ferroelectric orthorhombic hafnia, titanium dopant on a hafnium site, charge -1, spin 1/2, about C1 symmetry, nucleus: O with 1 Ti at 2.12 Å and 3 Hf at 2.12 to 2.22 Å, 2.12 Å from the atom with the most spin | DFT-HSE06 (remark: the electron may be partly the host's own) | isotropic hyperfine parameter a for ¹⁷O 2.52 MHz | anisotropic ¹⁷O hyperfine coupling constant b (A∥ = a + 2b) -1.44 MHz | electric quadrupole interaction constant eQV_zz/h of O-17 -1.26 MHz | asymmetry parameter η 0.42 | site spin magnetisation (Voronoi-cell integration) 0.011 electrons | integrated p spin density inside the atomic PAW sphere -0.001 electrons
α-aluminum oxide, lanthanum dopant on an aluminum site paired with interstitial oxygen, charge +2, spin 1, about C1 symmetry, nucleus: O with 1 O at 1.32 Å, 2 Al at 1.88 to 2.11 Å and 1 La at 2.60 Å, 5.15 Å from the atom with the most spin | DFT-HSE06 | isotropic hyperfine parameter a for ¹⁷O -12.8 MHz | anisotropic ¹⁷O hyperfine coupling constant b (A∥ = a + 2b) -27.3 MHz | electric quadrupole interaction constant eQV_zz/h of O-17 -14.9 MHz | asymmetry parameter η 0.73 | site spin magnetisation (Voronoi-cell integration) 0.285 electrons | integrated s spin density inside the atomic PAW sphere 0.005 electrons